Simulation summary

Q: What does rev-vdW-DF2 give for Al impurity at the coincidence-matched Cu(111)/bilayer-graphene heterointerface (one solute atom in 0.66 nm², cells matched 12:13 at the surfaces, in-plane twist 16.1°, graphene strains -1.5% and -1.5%) (remark: the same calculation in r2SCAN missed its lab check; an idealized interface, with no sites tried inside the graphene)?
A: The ΔW_sep per solute atom (Rice-Wang), solute on the Cu fracture surface, negative for embrittlement is -0.05 eV.

Q: What does HSE06 give for the point defect v_Zr in ZrSiO4 (space group I41/amd) (charge +1, spin 1/2, about C1 symmetry, nucleus: Zr with 8 O at 2.09 to 2.30 Å, 4.21 Å from the atom with the most spin) (remark: the state is in doubt)?
A: The ⁹¹Zr nuclear quadrupole coupling constant (NQCC) is -26.9 MHz, the quadrupolar asymmetry parameter η_Q is 0.50 and the Voronoi spin population of the atom is 0.000 electrons.

Q: What does PBEsol ΔSCF on r2SCAN+rVV10 geometries give for a Hf atom (in C6H18HfN3; bonded to 3 N, and to 3 O of the surface) of the adsorbed product of the step O-H* + Hf(NMe2)4 → O-Hf(NMe2)3* + HNMe2 on hexagonal La2O3(0001) hydroxylated to 10.0 OH groups/nm² (adsorbed at an areal density of 0.83/nm²) (remark: not checked against measurements; one of several forms of this termination; the surface is metastable, as it has a lower form; the product may have lower forms; a little less sure, as it converged slowly; less sure for a transition metal in a compound)?
A: The ΔBE(Hf 4f7/2) vs. Hf bound to 4 N in Hf(NMe2)4(g) is -1.56 eV.

Q: What does HSE06 give for L12 ZrRh3 (space group Pm-3m) (r2SCAN structure)?
A: The G/A (ballistic) across (001) is 0.879 ×10¹⁵ S/m², the G/A (ballistic) across (110) is 0.927 ×10¹⁵ S/m² and the G/A (ballistic) across (111) is 0.967 ×10¹⁵ S/m².